According to r²SCAN, RhNi3Ca2Si4 (P-4m2) has a lightness (L*) of 80, a color coordinate a* of -1, a CIELAB b* (+ yellow, − blue) of 10 and a C* of 10.
At the r²SCAN level, NbTiCP (P-3m1) shows a lightness (L*) of 76, a color coordinate a* of 1, a CIELAB b* (+ yellow, − blue) of 0.00 and a C* of 1.
According to r²SCAN, Ga8Cu3Y3 (C2/m) has a lightness (L*) of 81, a color coordinate a* of -1, a CIELAB b* (+ yellow, − blue) of 2 and a C* of 2.
According to r²SCAN, Y2Mn5B4 (Fmmm) has a lightness (L*) of 73, a color coordinate a* of 0.00, a CIELAB b* (+ yellow, − blue) of 2 and a C* of 2.